Calculated properties

Formula; Symmetry; System; Method; Remark; Result
In3Ga2Al2As7 (indium gallium aluminum arsenide); R3m, no. 160; Te_As defect (site 3 of 7), 4.76% Te-doped; DFT-PBEsol; -; theoretical electronic gap between occupied and empty levels 0.000 eV
BAlAs2; P-4m2, no. 115; neutral V_As defect, supercell size: 32 atoms; DFT-PBE; -; theoretical electronic gap between occupied and empty levels 0.000 eV
GaSc5N6 (gallium scandium nitride); P-3m1, no. 164; C_N defect (site 3 of 3), 16.7% C-doped; DFT-r2SCAN; doubtful: the moment doesn't fit the electron count, so bands are partly filled on this k-mesh; theoretical electronic gap between occupied and empty levels 0.000 eV
SnSSe; P3m1, no. 156; Sb_Sn defect (next to 6 Se), 12.5% Sb-doped; PBE+D3(BJ); -; theoretical electronic gap between occupied and empty levels 0.000 eV
SrAgAs (strontium silver arsenide); P63/mmc, no. 194; neutral F_i defect, supercell size: 24 atoms; DFT-PBEsol; -; theoretical electronic gap between occupied and empty levels 0.000 eV
WMo2Si6 (tungsten molybdenum silicide); C222, no. 21; Ga_Si defect (next to 4 Mo, 5 Si and 1 W), site fraction 1/24; DFT-r2SCAN; -; theoretical electronic gap between occupied and empty levels 0.000 eV
ordered MoS1.5Se0.5; P-3m1, no. 164; Te_Se defect, site fraction 1/6; DFT (LDA); -; theoretical electronic gap between occupied and empty levels 0.163 eV
SnGe4Si; C2, no. 5; neutral V_Sn defect, supercell size: 24 atoms; DFT-PBE; -; theoretical electronic gap between occupied and empty levels 0.000 eV
Ga3Al3As5Sb; P3m1, no. 156; neutral Al_i defect, supercell size: 36 atoms; PBE0; -; theoretical electronic gap between occupied and empty levels 0.000 eV
In6PAs5; P3m1, no. 156; -; PBEsol+D3(BJ); -; theoretical electronic gap between occupied and empty levels 0.000 eV
ordered Hg0.5Zn0.5Te; P3m1, no. 156; Ga_Zn defect, 25% Ga-doped; DFT-r2SCAN; -; theoretical electronic gap between occupied and empty levels 0.000 eV
In2GaAsSb2; P3m1, no. 156; Si_Sb defect (next to 1 Ga and 3 In), site fraction 1/12; DFT-PBE; -; theoretical electronic gap between occupied and empty levels 0.000 eV
HfSnSSe3; P3m1, no. 156; neutral V_S defect, supercell size: 24 atoms; DFT (LDA); doubtful: the moment doesn't fit the electron count, so bands are partly filled on this k-mesh; theoretical electronic gap between occupied and empty levels 0.000 eV
ordered W0.5Mo0.5S0.5Te1.5; P3m1, no. 156; Bi_Mo defect, site fraction 1/4; vdW-DF-cx; -; theoretical electronic gap between occupied and empty levels 0.000 eV
CdGa4As4Se; Cm; Ge substituting for Ga (site 2 of 4), 1 in 12; SCAN; -; theoretical electronic gap between occupied and empty levels 0.000 eV
GeSi3; Pm; In substituting for Ge (site 1 of 3), 1 in 6; DFT (LDA); -; theoretical electronic gap between occupied and empty levels 0.000 eV
In4AlAs5; I-4m2; -; PBE+D3(BJ); -; theoretical electronic gap between occupied and empty levels 0.000 eV
ordered Mo0.5W0.5S2; P-6m2, no. 187; neutral V_Mo defect, supercell size: 24 atoms; DFT-PBE; doubtful: the moment doesn't fit the electron count, so bands are partly filled on this k-mesh; theoretical electronic gap between occupied and empty levels 0.000 eV
ZrSi2N4; Pm, no. 6; neutral V_N defect (site 8 of 8), supercell size: 28 atoms; DFT-PBE; -; theoretical electronic gap between occupied and empty levels 0.000 eV
ordered W0.5Mo0.5Se2; P-1, no. 2; Sb_Mo defect, site fraction 1/4; DFT-HSE06; doubtful: the step to a band edge, which was taken from another method's bands, may not hold here; theoretical electronic gap between occupied and empty levels 0.000 eV
CdInGaSe4 (cadmium indium gallium selenide); I-4, no. 82; Pb_Ga defect, site fraction 1/5; r2SCANh; -; "theoretical electronic gap between occupied and empty levels 0.606 eV; maximum spin magnetic moment on a single atom 0.132 μB"
graphite (carbon); P63/mmc, no. 194; neutral V_C defect (site 2 of 2), 48-atom supercell at +3% (0001) epitaxial strain; DFT-HSE06; doubtful: the moment doesn't fit the electron count, so bands are partly filled on this k-mesh; "theoretical electronic gap between occupied and empty levels 0.000 eV; net spin magnetic moment per cell 2.5 μB; maximum spin magnetic moment on a single atom 0.285 μB"
wurtzite AlN; P63mc; Zn substituting for Al, 5.56% Zn; PBEsol+D3; -; theoretical electronic gap between occupied and empty levels 0.000 eV
InGa4AlAs6 (indium gallium aluminum arsenide); P3m1, no. 156; S_As defect (site 5 of 6), 16.7% S-doped; LAK; -; theoretical electronic gap between occupied and empty levels 0.000 eV
In2GaSbAs2; P3m1, no. 156; neutral In_i defect, supercell size: 24 atoms; r2SCAN+rVV10; -; theoretical electronic gap between occupied and empty levels 0.000 eV
Ga4PAs3; Amm2; neutral P interstitial, 32-atom cell; DFT-PBE; -; theoretical electronic gap between occupied and empty levels 0.000 eV
Zr3Si3N8; R3, no. 146; neutral F_i defect, supercell size: 28 atoms; HSE06@PBE; -; "theoretical electronic gap between occupied and empty levels 2.099 eV; net spin magnetic moment per cell 1 μB; maximum spin magnetic moment on a single atom 0.198 μB"
Co4GeSi3; R3; neutral Ge vacancy, 32-atom cell; DFT-PBEsol; doubtful: the moment doesn't fit the electron count, so bands are partly filled on this k-mesh; theoretical electronic gap between occupied and empty levels 0.000 eV
Si5C3; P-43m; In substituting for Si (next to 4 Si), 1 in 20; DFT-HSE06; doubtful: the moment doesn't fit the electron count, so bands are partly filled on this k-mesh; "theoretical electronic gap between occupied and empty levels 0.000 eV; net spin magnetic moment per cell 1.25 μB; maximum spin magnetic moment on a single atom 0.276 μB"
ordered Ge0.75Si0.25; P3m1, no. 156; neutral V_Si defect (site 2 of 2), supercell size: 32 atoms; revTPSS; -; theoretical electronic gap between occupied and empty levels 0.000 eV
In5AlSb6 (indium aluminum antimonide); P1, no. 1; -; vdW-DF2; -; theoretical electronic gap between occupied and empty levels 0.000 eV
YSc4N5; R-3m; -; vdW-DF2; -; theoretical electronic gap between occupied and empty levels 0.038 eV